Formula & System & Theory & Remark & Result \\
\hline
SiH$_4$ on amorphous SiO$_2$ (4.1 F per nm²) & molecularly adsorbed at 0.69 per nm² & RPA@PBEsol//r2SCAN+rVV10 & not checked against measurements; one small patch, and a learned potential made the glass; the surface is metastable, as it has a lower form & adsorption energy (negative if bound) -0.18 eV \\
GaN (gallium nitride) & tungsten in an interstitial position ($\mathrm{W_{i}}$), total spin moment of 1 μB in the +5 charge state and 0 μB in the +4 charge state & HSE & an unsure charge correction & charge-state transition level (5+/4+) referenced to the VBM 0.34 eV; charge-state transition level (5+/4+) under the CBM 2.87 eV \\